Computed values

formula & space group & functional & result \\
\hline
SbS2 & C2/m & DFT-r2SCAN & ε$_{inf}$ 10.68 \\
gadolinium metaborate & R3c & DFT-r2SCAN & E$_{form}$ -2.9 eV per atom \\
AcTiO$_3$ & Pm-3m & DFT-r2SCAN & bulk modulus K 184 GPa \\
NaPbLaSn(P2S6)2 & P1 & DFT-r2SCAN & mean atomic volume 23 A^3/atom \\